r2SCAN gives the Rh_V defect in ilmenite-type CuVO3 (space group R-3) (substitution level 1/8) a lattice constant a of 4.943 Å, a lattice constant c of 14.04 Å, a mean distance from the doped site to its 3 nearest neighbours of 2.000 Å and a change in volume per atom of 0.445 %.

SOGGA predicts that a neutral F vacancy in K2VFCl4 (space group P4/mmm) (32-atom cell) has a density of states within about 0.4 eV of the Fermi level of 0.372 states/eV per atom, a spin polarisation near the Fermi level of 100 %, a net spin moment of the cell of 8.999 μB and a largest spin moment on one atom of 2.107 μB.